compound	symmetry	case	method	average binding energy of interstitial N [eV]	volumetric strain ΔV/V_0 due to filling with N [%]	energy above competing phases after full N insertion [meV per atom]	abs(ΔV) per N atom added [Å^3]
Fe2Ni3	#139	element: N	r2SCAN	-0.35	25.7	160	7.08
Fe4AlGe	#156	element: N	r2SCAN	-0.08	9.9	484	7.29